KCuHgS₂ (potassium copper mercury sulfide) (P2₁/m) by r2SCAN => net magnetic moment 0.00 μB per atom
Li₅Pb₂Cl₁₃ (lithium lead chloride) (P-1) by r2SCAN+rVV10 => net magnetic moment 0.00 μB per atom